Computed values

We ran rev-vdW-DF2 on adsorbed HF on Ni/Si-terminated NiSi(111) and found that its fluorine–hydrogen bond length in the adsorbate is 0.95 angstrom.

We ran rev-vdW-DF2 on HF adsorbed on Si-terminated TaSi2(10-12) and found that its fluorine–hydrogen bond length in the adsorbate is 0.95 angstrom.